Simulation summary

Q: What does GGA-PBEsol give for SSc₂Se₃Tl₂ (P3m1, trigonal)?
A: The bulk modulus is 51 GPa.